First-principles data

compound & symmetry & experiment & method & result \\
\hline
monoclinic Bi(OH)S & P2_1 & - & r²SCAN+D4 & volumetric mass density 6.78 g/cm^3; formation energy with respect to competing phases 35 meV per atom \\
tetragonal ZnGa2S4 (zinc thiogallate) & P-42m & ZnGa2S4 (defect chalcopyrite (uncertain)): density = 3.8 g/cm³ & r2SCAN & volumetric mass density 3.81 g/cm^3; formation energy with respect to competing phases 9 meV per atom \\
ScCl2 & P-3m1 & - & r²SCAN+rVV10 & volumetric mass density 2.91 g/cm^3; formation energy with respect to competing phases 47 meV per atom; cohesive energy 4.52 eV/atom; Fermi-level density of states 0.58 per eV per atom \\
cubic Yb3Mg & Pm-3m & - & r²SCAN+rVV10 & volumetric mass density 7.30 g/cm^3; cohesive energy 2.16 eV/atom; Fermi-level density of states 1.39 per eV per atom \\